{"compound": "H-adsorbed Al(110) (θ = 8.9 H/nm², initially adsorbate-free surface)", "system": "periodic surface cell, 0.90 nm² in area", "method": "rev-vdW-DF2//r2SCAN+rVV10", "remark": "a rebuilt layer, which a real surface needn't reach; r2SCAN+rVV10 missed its lab check on level shifts", "surface work function [eV]": 4.78, "work function change relative to the unmodified surface [eV]": 0.52}
{"compound": "pseudomorphically strained Al thin film on an adsorbate-free Ti-terminated TiN(111) substrate", "system": "film thickness 1 ML", "method": "r2SCAN+rVV10", "remark": "the slab's magnetism may be an artefact", "workfunction [eV]": 4.09, "shortest distance between the first layer and substrate Ti atoms [Å]": 2.80, "Bader charge q per atom, first atomic layer [e]": -0.43, "top-layer spin magnetic moment per atom (Hirshfeld, absolute value) [μ_B]": 0.00}
{"compound": "pseudomorphic Pd on bare TiN(100)", "system": "1 monolayer", "method": "r2SCAN+rVV10", "workfunction [eV]": 4.78, "shortest distance between the first layer and substrate N atoms [Å]": 2.07, "Bader charge q per atom, first atomic layer [e]": -0.19, "top-layer spin magnetic moment per atom (Hirshfeld, absolute value) [μ_B]": 0.00, "top-layer d-band centroid relative to the Fermi energy [eV]": -2.11}
{"compound": "W", "space_group": "Im-3m", "system": "free-standing (110) slab, 0.67 nm thick,, thickness: 3 atomic layers, adsorbate: F (ordered, top side only), coverage: 7 atoms/nm²", "method": "r2SCAN", "remark": "this method missed its lab check on elements' work functions", "average work function of the top and bottom surfaces [eV]": 5.09}
{"compound": "Mo", "space_group": "Im-3m", "system": "free-standing 1.12 nm thick (110) film, 5 atomic layers, with 7.1 N atoms/nm² adsorbed in an ordered layer on the top face", "method": "PBEsol on rescaled r2SCAN geometries", "remark": "this method missed its lab check on elements' work functions", "average work function of the top and bottom surfaces [eV]": 5.11}
{"compound": "NH-covered Ru/Si-terminated RuSi(110) in the CsCl structure", "system": "slab area 0.97 × 10⁻¹⁴ cm² per cell", "method": "rev-vdW-DF2", "remark": "lies above a mixture of thinner and denser layers in rev-vdW-DF2", "work function at an adsorbate density of 6.2 nm⁻² [eV]": 3.31, "average Bader charge per adsorbate at a coverage of 6.2 nm⁻² [e]": -1.19, "work function at an adsorbate density of 8.2 nm⁻² [eV]": 2.58, "average Bader charge per adsorbate at a coverage of 8.2 nm⁻² [e]": -1.23}
{"compound": "TaN", "space_group": "P-6m2", "system": "free-standing (0001) slab, 0.72 nm thick,, thickness 5 atomic layers, two Ta-terminated surfaces, plus an ordered top-side N adlayer, areal density 6.7 at./nm²", "method": "PBEsol on rescaled r2SCAN geometries", "remark": "this method missed its lab check on elements' work functions", "average work function of the top and bottom surfaces [eV]": 5.38}
{"compound": "WSi2", "space_group": "I4/mmm", "system": "free-standing [001] nanowire (d = 1.28 nm), 75 atoms/cell, cell formula W25Si50", "method": "PBEsol on rescaled r2SCAN geometries", "remark": "this method missed its lab check on elements' work functions", "WF [eV]": 4.48}
{"compound": "F/Mo5Si3(110) adlayer system with atomic F on the Si termination", "system": "slab area 1.01 × 10⁻¹⁴ cm² per cell", "method": "rev-vdW-DF2", "work function at an adsorbate density of 1.0 nm⁻² [eV]": 5.19, "average Bader charge per adsorbate at a coverage of 1.0 nm⁻² [e]": -0.87, "work function at an adsorbate density of 4.0 nm⁻² [eV]": 5.86, "average Bader charge per adsorbate at a coverage of 4.0 nm⁻² [e]": -0.81, "work function at an adsorbate density of 6.0 nm⁻² [eV]": 6.14, "average Bader charge per adsorbate at a coverage of 6.0 nm⁻² [e]": -0.79}
{"compound": "NH adsorbed on Pt(111)", "system": "slab area 1.29 × 10⁻¹⁴ cm² per cell", "method": "rev-vdW-DF2", "remark": "the surface itself rearranges; at best metastable in rev-vdW-DF2; lies above a mixture of thinner and denser layers in rev-vdW-DF2", "work function at an adsorbate density of 12.4 nm⁻² [eV]": 2.86, "average Bader charge per adsorbate at a coverage of 12.4 nm⁻² [e]": -0.50}
{"compound": "MoSi2", "space_group": "I4/mmm", "system": "free-standing [110] nanowire (d = 1.26 nm), 42 atoms/cell, cell formula Mo14Si28", "method": "r2SCAN", "remark": "this method missed its lab check on elements' work functions; magnetic here, unlike the bulk, perhaps spuriously", "WF [eV]": 4.35}
{"compound": "Ru", "space_group": "P63/mmc", "system": "free-standing (0001) slab, 1.07 nm thick,, number of atomic layers N = 5", "method": "PBEsol on rescaled r2SCAN geometries", "remark": "this method missed its lab check on elements' work functions", "WF [eV]": 5.07}